Computed values

PBEsol predicts that InAg7O4 [C2/m] has a mean distance from the Ag site to its 2 nearest neighbours of 2.063 Å.
PBEsol predicts that InAgO [C2/c] has a mean distance from the Ag site to its 2 nearest neighbours of 2.122 Å.
PBE+D3(BJ) predicts that InAgP2O6 [C2] has a mean distance from the Ag site to its 2 nearest neighbours of 2.551 Å.